Compound & System & Theory & Remark & In 3d5/2 core-electron binding energy (CEBE) from the adsorbate-free substrate's vacuum level on a scale anchored to one measured line [eV] \\
\hline
bare a-InGaZnO$_{4}$ & surface In atom (bonded to 4 O; 4.2 Å below the adsorbate-free surface's top heavy atom) beside reacted F2 (split into F (on Ga and Zn) and F (on Zn)), 0.86 nm⁻² coverage & r2SCAN ΔSCF on r2SCAN+rVV10 geometries & its lab check passed, but had no case like this; one small patch, and a learned potential made the glass; its calibration, in a metal, may not carry over; other products may be lower & 450.62 \\